Computed values

DD-RSH-CAM run on YAl3N4 (Cm), Pb on Al's site, an ordered alloy, on the 2a site with 4 N neighbours at a mean 1.96 Å finished: shortest Pb–N separation, defect charge -2 = 2.37 Å, Pb dopant offset from the lattice site at q = -2 = 0.29 Å, shortest Pb–N separation, defect charge -3 = 2.42 Å, Pb dopant offset from the lattice site at q = -3 = 0.47 Å